Task: estimate the DFT-HSE06 result for Pd2USe4 [I41/a].
Answer: computed least direct gap 0.83 eV

When LiYF4 (I41/a) is measured, the density is 3.968 g/cm³.
Q: What does DFT-r2SCAN give for cubic LiYF<sub>4</sub> [I-43d]?
A: The density is 3.70 g/cm³ and the cohesive energy is 5.42 eV/atom.

Q: What does DFT-r2SCAN give for monoclinic Li<sub>2</sub>Sr<sub>2</sub>Mg<sub>2</sub>SiTe<sub>3</sub> [Pm]?
A: The computed least direct gap is 1.31 eV.

Task: estimate the DD-RSH-CAM with spin-orbit coupling result for hexagonal Cu<sub>3</sub>Sc<sub>2</sub>AlO<sub>6</sub> [P6<sub>3</sub>/mcm].
Answer: computed band gap 4.5 eV

Task: estimate the DFT-HSE06 result for triclinic Mg<sub>38</sub>GeO<sub>40</sub> [P1].
Answer: energy above competing phases 19 meV/atom

Q: What does DFT-r2SCAN give for monoclinic GeTeO<sub>5</sub> [P2<sub>1</sub>/c]?
A: The formation energy is -1.2 eV/atom.

Q: What does r2SCAN+rVV10 give for orthorhombic NiSeS (001) [Pmn2<sub>1</sub>] (remark: may be polar)?
A: The surface energy is 0.8 J/m2.

Task: estimate the HSE06+D3 result for Pr2SeS2 [Pnma].
Answer: density 5.83 g/cm³

Q: What does PET-MAD corrected by r2SCAN, by classical dynamics at 300 K give for tetragonal Nb<sub>4</sub>AlSb<sub>2</sub> [I4/mcm] (temperature: 1600)?
A: The linear thermal expansion at 300 K in dynamics under a potential corrected by DFT is 8.0 10⁻⁶/K.

Q: What does DFT-r2SCAN give for the (100) surface of Ge7PoO16 [P2] (remark: perhaps lowered by a distortion)?
A: The surface energy is 1.1 J/m2.

Task: estimate the r2SCAN+rVV10 result for CuZn4S4Cl [P213].
Answer: mean surface energy of the equilibrium shape 0.59 J/m², flatness of the equilibrium shape 1, elongation of the equilibrium shape 1, sphericity of the equilibrium shape 0.93 and formation energy of a 5 nm particle -0.781 eV per atom

Q: What does r2SCAN+rVV10 give for monoclinic InGa<sub>3</sub>(BO<sub>3</sub>)<sub>4</sub> [P2<sub>1</sub>/c]?
A: The formation energy is -2.4 eV/atom.

Q: What does DFT-HSE06 give for orthorhombic ThTaN<sub>3</sub> [Pnma]?
A: The bulk modulus in HSE06 is 265 GPa, the shear modulus in HSE06 is 146 GPa and the Young's modulus in HSE06 is 370 GPa.

Task: estimate the r2SCAN+U ΔSCF, scaled to measurement result for SrLa2Y2Al2SiO12 [I41/acd].
Answer: estimated energy of Ce³⁺'s lowest 4f-5d absorption 2.55 eV

Task: estimate the DFT-r2SCAN result for rhombohedral NaGaGeO<sub>4</sub> (10-10) [R3] (remark: may be polar).
Answer: surface energy 1.2 J/m2

Task: estimate the DFT-r2SCAN result for orthorhombic Ba<sub>2</sub>SrCu<sub>2</sub>Sc<sub>2</sub>O<sub>5</sub>Se<sub>2</sub> [Cmmm].
Answer: density 5.76 g/cm³ and cohesive energy 5.56 eV/atom